crystal & space group & case & theory & remark & result \\
\hline
Si & Fd-3m & ordered alloy with Ge on 1 of 16 Si sites, neutral Si15Ge cell of symmetry F-43m, in shear on (111) along [11-2], other stresses relaxed & DFT-r2SCAN & - & shear-induced dilatation at 21% shear strain -1.5 %; shear-induced dilatation at 24.5% shear strain -2.1 %; shear-induced dilatation at 28% shear strain -2.8 %; shear-induced dilatation at 31.5% shear strain -3.6 %; shear-induced dilatation at 33.2% shear strain -4.0 %; shear-induced dilatation at 34.1% shear strain -4.3 % \\
a-SiO₂ with 4.1 surface OH sites per nm² & - & etch step (*O)2SiF2 + H2O(g) + H2O(g) → (*O)SiF2(OH) + *OH + H2O(g) (H2O breaking the Si-O back bond, with a second H2O as the proton's relay; once the site has reacted with 1 HF), reacting Si: initial d(Si-F) = 1.57, 1.58 Å, d(Si-O) = 1.60, 1.61 Å, 1.61 Å bond broken, 1.45 nm² supercell & r2SCAN+rVV10 & one patch of a glass that a learned potential made; one site of one small amorphous model; the surface is metastable, as it has a lower form & vacuum-referenced highest occupied eigenvalue of the slab prior to the step -8.03 eV; E_LUMO (slab, before reaction, vs. vacuum) -1.70 eV; μ⊥(TS) − μ⊥(initial surface) per cell, positive toward the vacuum -0.47 e Å \\
substitutional Hf at a top-layer Al site of the Al-terminated RuAl(100) surface & - & - & rev-vdW-DF2 & this method missed its lab check on pure metals & substitutional energy of Hf at the Al site (μ_Hf and μ_Al from the pure solids) -0.06 eV; segregation energy relative to the equivalent site 5.8 Å below the surface (negative if this site is favored) 0.38 eV \\
amorphous Al₂O₃ film surface with an areal OH density of 7.2/nm² & - & reaction O-H* + Hf(NMe2)4 → O-Hf(NMe2)3* + HNMe2 (Hf(NMe2)4 = tetrakis(dimethylamido)hafnium) at a full inhibitor layer of bis(dimethylamino)dimethylsilane (bound by SiMe2(NMe2)2 + H* → SiC4H12N* + C2H7N; 1.8 per nm²), less one molecule per cell,, in-plane cell area 1.11 nm² & r2SCAN+rVV10 & one patch of a glass that a learned potential made; the slab has a lower form & partial charge of the reacting O atom at the transition state from Bader analysis -1.48 e; partial charge of the reacting H atom at the transition state from Bader analysis 0.59 e; partial charge of the reacting Hf atom at the transition state from Bader analysis 2.50 e; partial charge of the reacting N atom at the transition state from Bader analysis -1.25 e \\
the reaction Ni(CH2CCH2)* → Ni* + CH2CCH2* on Ni-terminated δ-Ni2Si(100) (axes b < a < c) & - & - & r2SCAN+rVV10//rev-vdW-DF2 & this method puts whole depositions too far uphill & ΔEr (each adsorbed species calculated separately) 0.27 eV \\
the (100) surface of polar orthorhombic (Pca21) Hf0.5Zr0.5O2 & - & polar axis c, with water at a chemical potential of -1.0 eV from a free molecule's energy at 0 K, lowest termination found & r2SCAN+rVV10 & this method missed its lab check & surface energy 1.19 J/m² \\
cubic zinc monosulfide (ZnS) & F-43m & (110) antiphase boundary, after lateral rigid-body translation from the ideal structure, 2% in-plane biaxial tensile strain, fault spacing 30 Å & TASK on r2SCAN geometries & not checked against measurements & theoretical band gap of the perfect crystal 3.635 eV \\
hexagonal tantalum(III) nitride (TaN) & P-6m2 & WC-type & RPBE & - & cell length a 2.964 angstrom; unit cell dimension c 2.913 angstrom \\
amorphous InGaZnO4 of low density (4.75 g/cm³) & - & O atom (bonded to 1 In, 1 Ga and 2 Zn at 1.89 to 2.29 Å), defect-free, quenched sample 7 & LAK on r2SCAN geometries & such values missed their lab check; a learned potential made the glass; the sign means little, as η is near 1 & ¹⁷O QCC (C_Q) 1.57 MHz \\
one silver atom on a free-standing graphene sheet with a 21.8° tilt boundary of 5- and 7-membered carbon rings & - & adatom at its binding site & r2SCAN+rVV10 & - & Bader charge on the Ag atom 0.16 e; Hirshfeld spin moment of Ag 0.62 μ_B; total spin moment M_tot 0.98 μ_B; shortest Ag-C distance 2.38 angstrom \\
bare (0001) face of ruthenium & - & reaction Ta(NMe2)5 → C10H29N5Ta* + H* (by C-H scission; Ta(NMe2)5 = pentakis(dimethylamido)tantalum) at a full inhibitor layer of acetylacetone (enol) (bound by Hacac → C5H7O2* + ½ H2; 2.5 per nm²), less one molecule per cell,, in-plane cell area 1.57 nm² & rev-vdW-DF2//r2SCAN+rVV10 & not checked against measurements & apparent activation energy relative to the separated reactants -0.07 eV; activation barrier relative to the adsorbed state 0.86 eV; ΔETS, inhibited minus uninhibited surface, each at its best site 1.39 eV \\
dissociation of adsorbed MoHOF₃ into adsorbed MoOF₃ and H on Mo(110) & - & - & optB88-vdW//rev-vdW-DF2 & the same calculation in rev-vdW-DF2 missed its lab check & Ea from the adsorbed reactant 0.27 eV \\
RhCl₃(ads) on Rh(111) & - & - & rev-vdW-DF2 & this method missed its lab check; some starts fell apart, so it may be short-lived & adsorption energy (negative values indicate binding) -4.92 eV; E_f [reference phases: Rh(s), HCl(g), H₂(g)] -2.27 eV \\
reaction Co(iPr-amd)2* → Co(CH3CH(CH3)NC(CH3)NC(CH3)CH3)(iPr-amd)* + H* on Co/Si-terminated CoSi(100) & - & iPr-amd: N,N'-diisopropylacetamidinate & r2SCAN+rVV10//rev-vdW-DF2 & this method puts whole depositions too far uphill; the energy of spin polarization is rev-vdW-DF2's; close to its periodic image, so may depend on the cell's size; may be bound too weakly, as this method favours another spin; the slab's lower magnetic state isn't used & ΔEr (each adsorbed species calculated separately) 0.44 eV \\
theta-CuAl2 & I4/mcm & Pd on Cu's site & DFT-PBEsol & not checked against measurements & change in defect formation energy at -1.5% volumetric strain under hydrostatic deformation 49 meV; change in defect formation energy at +1.5% volumetric strain under hydrostatic deformation -45 meV; formation energy shift under -2% in-plane biaxial strain on (001) 59 meV; formation energy shift under +2% in-plane biaxial strain on (001) -47 meV; ΔEf at -1% strain under uniaxial stress along [100] 9 meV; ΔEf at +1% strain under uniaxial stress along [100] -9 meV \\
LaF₃ (0001) & - & top La atom (originally bonded to 9 F) carrying 1 C2H5 (the surface has 1 F fewer), 1.33 nm² slab cell & r2SCAN+rVV10 & - & Bader charge of the La atom 2.35 e; total ligand charge from Bader analysis -0.61 e; outward shift of the La atom 0.01 angstrom; minimum La-surface bond length 2.38 angstrom; number of bonds still linking the La atom to the surface 8 \\